Computed values

Crystal, Case, Method, Remark, Binding energy Eb of the hafnium 4f7/2 level with respect to the vacuum level of the surface without adsorbates (calibrated to one measured line) [eV]
hydroxylated (1̄11) face of monoclinic-phase HfO₂ bearing 2.3 terminal and 2.3 bridging OH groups per square nanometer, "Hf atom (in C11H13Hf; bonded to 11 C, and to O of the surface) of the adsorbed product of the step O-H* + HfCp2Me2 → O-Hf(C5H5)2Me* + CH4, θ = 0.76 nm⁻²", HSE06 ΔSCF on r2SCAN+rVV10 geometries, "its lab check passed, but had no case like this; its calibration, in a metal, may not carry over; the product may have lower forms; less sure for a transition metal in a compound", 20.54